Simulation summary

ussingite (Na2AlSi3O8(OH))
functional: r²SCAN
ratio of bulk modulus to shear modulus: 1.58
longitudinal wave velocity: 6.32 km/s
sound velocity vT (shear mode): 3.70 km/s
vm: 4.11 km/s
θD: 528 K
κ_min: 1.4 W/mK

LiZnFeF6 [P321]
functional: r2SCAN+U
largest spin magnetic moment in an atom-centered sphere: 4.09 μ_B

Pt3InB [R-3m]
functional: r²SCAN
unscreened Drude plasma frequency ħω_p: 5.33 eV
minimum unscreened ħω_p over polarizations: 4.33 eV
−ε1/ε2 at 633 nm: 0.07
fraction of incident sunlight absorbed by an opaque specimen: 39 %
luminous transmittance T_lum for a 10 nm thin film: 26 %
spectral width of the hyperbolic regime: 0.00 eV

C5H6N2O2 [Ibam]
functional: r2SCAN+rVV10
energy separation between the two highest valence bands: 0.02 eV

La2Sn5 [Cmmm]
functional: r²SCAN
imaginary dielectric function ε2 (interband only) at 0.5 eV: 121
imaginary dielectric function ε2 (interband only) at 0.75 eV: 66
imaginary dielectric function ε2 (interband only) at 1 eV: 51
imaginary dielectric function ε2 (interband only) at 1.25 eV: 39
imaginary dielectric function ε2 (interband only) at 1.5 eV: 29
imaginary dielectric function ε2 (interband only) at 2 eV: 22

Na2HgGe2S6 [Cc]
functional: r²SCAN
shortest Ge–S distance: 2.16 angstrom
shortest Hg–S distance: 2.55 angstrom
shortest Na–S distance: 2.82 angstrom

Na2SnGeP2 [P3m1]
functional: r2SCAN+rVV10
me* in the ab plane: 0.25 m₀
me* along c: 0.58 m₀

Ba2BiOsO6 [R-3]
functional: r²SCAN
electron effective mass for density of states calculations: 1.0 m₀
effective density of states in the conduction band at 300 K: 2.6e+19 per cm³
gap to the next-higher conduction band in the same spin channel: 0.04 eV
mh*: 2.1 m₀
valence band DOS mass: 3.4 m₀
hole effective density of states (Nv) at 300 K: 1.6e+20 per cm³

Sr2GaSnAs [P2_1/m]
functional: r2SCAN+rVV10
shortest Ga–As distance: 2.37 angstrom
shortest Ga–Sn distance: 2.67 angstrom
shortest Sr–As distance: 3.00 angstrom

Co2Cr3O12 [Pbcn]
functional: r2SCAN+U
volume per atom: 14.3 Å³/atom

Hf5CoAs3 [Pnma]
functional: r²SCAN
44 component of the elastic stiffness tensor in Voigt notation: 109 GPa
55 component of the elastic stiffness tensor in Voigt notation: 85.2 GPa
66 component of the elastic stiffness tensor in Voigt notation: 98.4 GPa

Ca2PdCu [P21/m]
functional: r²SCAN
imaginary dielectric function ε2 (interband only) at 3 eV: 6.5
imaginary dielectric function ε2 (interband only) at 5 eV: 4.0